{"compound": "CaIn2Sb", "space_group": "P4/mmm", "method": "HISS", "average volume per atom [Å3/atom]": 27.2}